Computed values

ordered Hf0.8Zr0.2C in #87 by r²SCAN → density of states within about 0.2 eV of the Fermi level 0.117 states/eV per atom
Fe5Rh in C2/m, (100) surface, 12.9 Å film by r²SCAN → density of states within about 0.2 eV of the Fermi level 0.532 states/eV per atom, spin polarisation near the Fermi level -51.10 %, largest spin moment on one atom 3.279 μB
Ca3AuIn3Ge2 in #189, (10-10) surface plane, 6.3 Å thick layer by PBEsol → density of states within about 0.2 eV of the Fermi level 0.841 states/eV per atom
HgIrCl6 in #5, sheet, 2-layer by BEEF-vdW (remark: doubtful: the average over energy may be far from the value at the Fermi level itself, and can even change the other way) → density of states within about 0.2 eV of the Fermi level 0.738 states/eV per atom
LuRhSn in P-62m, (10-10) surface, 13.0 Å film by r²SCAN (remark: doubtful) → density of states within about 0.2 eV of the Fermi level 0.622 states/eV per atom
Au3Cu in #59, (001) surface plane, 9.8 Å thick layer by PBEsol (remark: doubtful) → density of states within about 0.2 eV of the Fermi level 0.330 states/eV per atom
TiTa6Nb2 in #164, (10-10) surface plane, 8.0 Å thick layer by HSE06 → density of states within about 0.2 eV of the Fermi level 1.051 states/eV per atom
CoNi, (001) film, approximately 8 Å in thickness, {10-11}-oriented with respect to the parent hexagonal axes by r²SCAN → density of states within about 0.2 eV of the Fermi level 0.966 states/eV per atom, spin polarisation near the Fermi level -71.54 %, largest spin moment on one atom 1.939 μB
MoPt2Ge3 in Pmc21, (110) surface, 10.1 Å film by HSE06 → density of states within about 0.2 eV of the Fermi level 0.290 states/eV per atom
Zr2TiVC4 in R3m, (11-20) surface, 6.3 Å film by r²SCAN → density of states within about 0.2 eV of the Fermi level 0.425 states/eV per atom
Sc4TiAs5, (100) film, roughly 8 Å in thickness, a {310} face of the cubic parent, outermost scandium substituted with magnesium by HSE12s → density of states within about 0.2 eV of the Fermi level 0.067 states/eV per atom
AuAgIn, (001) film, with a thickness of about 9 Å by HSE06 → density of states within about 0.2 eV of the Fermi level 0.228 states/eV per atom
neptunium dodecaboride in #225, (001) surface plane, 7.4 Å thick layer by LDA → density of states within about 0.2 eV of the Fermi level 0.653 states/eV per atom, spin polarisation near the Fermi level 34.11 %, largest spin moment on one atom 2.491 μB
ScCoBN in #129 by vdW-DF3-opt2 → density of states within about 0.2 eV of the Fermi level 0.300 states/eV per atom
SrNi2Si2 in I4/mmm, (101) surface, 3.7 Å film by PBEsol (remark: doubtful) → density of states within about 0.2 eV of the Fermi level 0.618 states/eV per atom
Pd3Ag in #194, (0001) surface plane, 9.1 Å thick layer by r²SCAN → density of states within about 0.2 eV of the Fermi level 1.204 states/eV per atom
Zr2InN in #166 by HSE12s → density of states within about 0.2 eV of the Fermi level 0.377 states/eV per atom, mean Fermi velocity 4.536 10⁵ m/s
Mn2CoNi in I-4m2, (100) surface, 7.0 Å film by r²SCAN → density of states within about 0.2 eV of the Fermi level 0.664 states/eV per atom, spin polarisation near the Fermi level -52.28 %, largest spin moment on one atom 4.097 μB
SmPtSi in #109 by PBEsol → density of states within about 0.2 eV of the Fermi level 3.609 states/eV per atom, spin polarisation near the Fermi level 85.47 %, largest spin moment on one atom 5.507 μB
Rh3Pt in #194, (0001) surface plane, 4.4 Å thick layer by TASK (remark: doubtful) → density of states within about 0.2 eV of the Fermi level 1.468 states/eV per atom
MnCo4Pd in #10 by r²SCAN → density of states within about 0.2 eV of the Fermi level 0.625 states/eV per atom, spin polarisation near the Fermi level -55.54 %, shear modulus (Hill average) 77.79 GPa, Young's modulus (Hill average) 203.5 GPa, largest spin moment on one atom 3.786 μB, Poisson's ratio (Hill average) 0.308
LaCuIn2 in Cmcm by rMS-RPBEl → density of states within about 0.2 eV of the Fermi level 0.439 states/eV per atom
Bi3SeS3 in P21/m, (010) surface, 3.8 Å film by rev-vdW-DF2 (remark: doubtful) → density of states within about 0.2 eV of the Fermi level 0.312 states/eV per atom
NaCl-type indium arsenide, (110) surface plane, 12.0 Å thick layer by PBEsol+D3(BJ) → density of states within about 0.2 eV of the Fermi level 0.556 states/eV per atom